Task: estimate the r2SCANh result for Ag₄MnIr₃(SO₄)₈ (P1̄, No. 2) (remark: the magnetic order is undecided).
Answer: maximum local moment m_max 3.37 μB and magnetization 0.08 T

Task: estimate the r2SCANh result for HgZn₁₅Al₁₆O₁₆N₁₆ (Cm, No. 8).
Answer: atomic volume 11.1 A^3/atom

Task: estimate the r2SCAN result for Hf2TiC3 (P-3m1).
Answer: net magnetic moment μ 0.00 μB/atom

Task: estimate the HSE06 result for Lu2MoO6 (C2/c).
Answer: calculated smallest valence-to-conduction band separation at the same k-point 3.19 eV

Q: What does r2SCAN give for NaCl-type ScH?
A: The formation energy is -0.36 eV atom⁻¹.

Q: What does r2SCAN+rVV10 give for MgCd11Zn4Se16 (I-42m)?
A: The formation energy is -0.79 eV atom⁻¹.

Task: estimate the r2SCAN+rVV10 result for ordered Cd₀.₅Zn₀.₅Sb (P2₁2₁2₁, No. 19).
Answer: modulus of rigidity 27 GPa and elastic modulus (E) 68 GPa

Task: estimate the PBEsol result for the (110) face of YRhO₃ (Pnma, No. 62).
Answer: γ_surf 1.89 J m⁻²

Q: What does r2SCAN give for the (111) face of TaW₃ (Fm3̄m, No. 225)?
A: The γ_surf is 3.81 J m⁻².

Task: estimate the r2SCAN result for Ti₁₅MnSi₁₆ (Cm, No. 8).
Answer: density ρ 4.32 g/cm3, ΔE vs. competing phases 26 meV/atom, E_coh per atom 5.37 eV atom⁻¹ and electronic DOS g(E_F) 0.30 per eV per atom

Q: What does r2SCAN+rVV10 give for the (131) face of Sn₅Te₆ (C2/m, No. 12)?
A: The electron work function is 4.70 eV.

Q: What does r2SCANh give for SrZn₇Si₈Sb₄As₁₂ (P1, No. 1) (no spin)?
A: The formation energy is -0.22 eV atom⁻¹.

Q: What does r2SCAN give for Co₄Zn (I4/m, No. 87)?
A: The bulk modulus B_0 is 187 GPa.

Q: What does HSE06 give for PrBi2AuO4 (P4/mmm) (remark: 4f levels left out)?
A: The calculated VBM–CBM gap is 1.17 eV.

Task: estimate the r2SCAN+rVV10 result for ZrTi (Pm-3m) (no spin).
Answer: density ρ 5.83 g/cm3, E_coh per atom 5.28 eV atom⁻¹ and electronic DOS g(E_F) 2.051 per eV per atom

Q: What does r2SCAN give for Sr2Mg2Zn15 (R-3m)?
A: The formation energy is -0.19 eV atom⁻¹.

Task: estimate the RPBE result for the (110) surface of Li2ZnGeTe4 (I-4).
Answer: hydrogen adsorption energy calculated with the RPBE functional 0.43 eV

Task: estimate the r2SCAN result for Ni₅Al₃ (Cmmm, No. 65).
Answer: atomic volume 11.3 A^3/atom

Q: What does r2SCAN give for the (100) face of Nb₃Ni₃Ga₂ (Cmcm, No. 63) (no spin)?
A: The electron work function is 4.26 eV.

Task: estimate the r2SCAN result for BeZnGe₂As₄ (I4̄2m, No. 121).
Answer: elongation of the equilibrium morphology 1, degree of flatness of the equilibrium particle shape 1, dominant facet family's share of the equilibrium crystal shape (ECS) area 50 %, weighted surface energy of the Wulff shape 0.82 J m⁻², E_form (5 nm NP) -0.086 eV atom⁻¹ and sphericity Ψ of the equilibrium particle shape 0.95

Q: What does the study of doping limits (r2SCAN, against HSE06's band edges) give for pyrochlore La₂Hf₂O₇ (Fd3̄m, No. 227)?
A: The E_CBM − E_pin for n-type doping is 0.81 eV and the p-type Fermi-level pinning energy above the valence-band maximum is 1.17 eV.

Q: What does the study of adsorption in HSE06 (starting from r2SCAN's structures) give for the (131) face of Sc₃Hf₃N₅ (Cm, No. 8) (remark: on one of two sides that nearly tie)?
A: The adsorption energy E_ads of H at the HSE06 level is -0.657 eV.

Task: estimate the r2SCAN result for Ba₃LaIn₄ (P4/mmm, No. 123).
Answer: maximum local moment m_max 0.30 μB, magnetization 0.00 T, spin polarization ratio at the Fermi energy (absolute value) 0.00 % and energy gain of the FM state over the most stable alternative spin configuration -7 meV per magnetic atom

Q: What does r2SCAN+rVV10 give for Nb₂Co₃Ge (P6₃/mmc, No. 194)?
A: The elongation of the equilibrium morphology is 1, the degree of flatness of the equilibrium particle shape is 1.05, the weighted surface energy of the Wulff shape is 2.731 J m⁻², the E_form (5 nm NP) is 0.025 eV atom⁻¹ and the sphericity Ψ of the equilibrium particle shape is 0.98.